Computed values

B3LYP-D4/C-PCM with no outer waters predicts that [MoO2(C2H4NO2)(OH)(H2O)](aq) (distorted octahedral, singlet, ligand bound by 1 amine N and 1 carboxyl O; ligand, in any protonation state: glycinate) has a bond length from Mo to the ligand's carboxyl O of 2.042 Å, a bond length from Mo to the ligand's amine N of 2.339 Å, a shortest bond length from Mo to oxo of 1.697 Å, a longest bond length from Mo to oxo of 1.711 Å, a bond length from Mo to hydroxide of 1.901 Å and a bond length from Mo to water of 2.417 Å.
B3LYP-D4/C-PCM with no outer waters predicts that [MoO3(C3H2O4)(H2O)]2- (solvent: water) (distorted octahedral, singlet, ligand bound by 2 carboxyl O; ligand, in any protonation state: malonate) has a bond length from Mo to the ligand's carboxyl O of 2.200 Å, a shortest bond length from Mo to oxo of 1.737 Å, a longest bond length from Mo to oxo of 1.745 Å and a bond length from Mo to water of 2.436 Å.